Simulation summary

We ran ωB97X-D3(BJ) on the reactant complex (RC) of the protolysis Ta(CH<sub>3</sub>O)I<sub>4</sub>(g) + CH<sub>3</sub>OH(g) → Ta(CH<sub>3</sub>O)<sub>2</sub>I<sub>3</sub>(g) + HI(g) (multiplicity: singlet) and found that its H-I distance (bond that the reaction forms) is 2.73 Å and its H-I Mayer bond order (bond that the reaction forms) is 0.03.
When the activated complex in the gas-phase protolytic reaction between SiH<sub>2</sub>I<sub>2</sub> and H<sub>2</sub>O<sub>2</sub> that yields SiH<sub>2</sub>IOOH and HI (reaction path with spin multiplicity 1) is calculated with ωB97X-D3(BJ), the H-I distance (forming bond) is 2.02 Å and the H-I Mayer bond order (forming bond) is 0.42.